Calculated properties

V2OSe2 [I4/mmm] was studied in r2SCAN, where its shear modulus equals 28 GPa and its elastic modulus equals 66 GPa.

Within r2SCAN+U, Li2MgIn2VO6 [C2/m] is found to have a magnetization M of 0.00 μ_B/atom.

copper nickel oxide (CuNiO3) [R-3] was studied in r2SCAN, where its formation energy from the elements equals -0.84 eV atom⁻¹.

VCo3Pd2 intermetallic [P-62m] was studied in r2SCAN, where its computed VBM–CBM gap equals 0.00 eV.

Within r2SCAN+U, chromium vanadium oxide (Cr2VO5) [P2/c] is found to have a volume of 10.0 A^3/atom.

Within r2SCAN, ZrTi2Co intermetallic [Pnma] is found to have a formation energy from the elements of -0.11 eV atom⁻¹.

Within r2SCAN, Ca5GeP2 [I4/mcm] is found to have a magnetization M of 0.00 μ_B/atom.

CoHf2O5 [Cc] was studied in r2SCAN+U, where its formation energy from the elements equals -3.16 eV atom⁻¹.

MgB12H9 [P1] was studied in HSE06, where its computed VBM–CBM gap equals 4.17 eV.

Within r2SCAN, Ta2PtSn3 intermetallic [P3m1] is found to have a formation energy from the elements of -0.20 eV atom⁻¹.

Within r2SCAN, indium tungsten nitride (InWN2) [P-6m2] (no spin) is found to have a density of 10.49 g cm⁻³, a cohesive energy of 5.27 eV atom⁻¹ and a density of states at the Fermi energy of 0.469 per eV per atom.

Within r2SCAN, ScTi6Mn8AlH2 [P4/mmm] is found to have a highest magnetic moment on any atom of 3.06 μB, a μ_0M_s of 0.68 T and a magnitude of the spin polarisation of the Fermi-level density of states of 43 %.

barium yttrium bismuth oxide (BaY2Bi2O) [P4/mmm] was studied in r2SCAN+rVV10, where its density equals 7.11 g cm⁻³, its energy relative to competing phases equals 91 meV atom⁻¹, its cohesive energy equals 4.97 eV atom⁻¹ and its density of states at the Fermi energy equals 0.17 per eV per atom.

platinum silicide (PtSi3) [P4/mbm] was studied in r2SCAN, where its volume equals 15.5 A^3/atom.

Within r2SCAN, RbKBa5MgFe4W2O19 [P6_3mc] is found to have a density of 5.98 g cm⁻³, an energy relative to competing phases of 36 meV atom⁻¹ and a cohesive energy of 5.58 eV atom⁻¹.

Within r2SCAN, chromium niobium oxide (CrNb12O10) [P4/mmm] is found to have a shear modulus of 120 GPa and an elastic modulus of 308 GPa.

niobium manganese phosphide (NbMnP) [Pnma] was studied in r2SCAN, where its magnetization M equals 0.00 μ_B/atom.

BaFeInO4 [P21] was studied in r2SCAN+U, where its highest magnetic moment on any atom equals 3.86 μB, its μ_0M_s equals 0.00 T and its energy of the lowest non-ferromagnetic order relative to the ferromagnetic state equals -216 meV per magnetic atom.

Within r2SCAN+rVV10, AuSbTe3 [C2/m] (no spin) is found to have a density of 8.39 g cm⁻³, a cohesive energy of 2.87 eV atom⁻¹ and a density of states at the Fermi energy of 0.499 per eV per atom.

CdAlSbSe [Pca2_1] was studied in r2SCAN+rVV10, where its shear modulus equals 22 GPa and its elastic modulus equals 58 GPa.

LiPbNdIrO6 [Pc] was studied in HSE06 (remark: 4f levels left out), where its computed smallest direct band-gap energy E_g,dir equals 1.10 eV.

Within r2SCAN, ScRhCu2 intermetallic [P2/m] is found to have a density of 8.12 g cm⁻³, an energy relative to competing phases of 48 meV atom⁻¹, a cohesive energy of 4.80 eV atom⁻¹ and a density of states at the Fermi energy of 0.31 per eV per atom.

magnesium zirconium tin oxide (MgZr2SnO6) [P6_3/mcm] was studied in r2SCAN+rVV10, where its density equals 4.71 g cm⁻³, its energy relative to competing phases equals 314 meV atom⁻¹ and its cohesive energy equals 6.30 eV atom⁻¹.

aluminum zirconium molybdenum sulfide (AlZrMoS5) [R3m] was studied in r2SCAN (remark: the magnetic order is undecided), where its magnetization M equals 0.02 μ_B/atom.